Computed values

With PBE0, we obtain for ordered In0.25Sc0.75N (Cmmm, no. 65) a calculated band gap of 2.6 eV.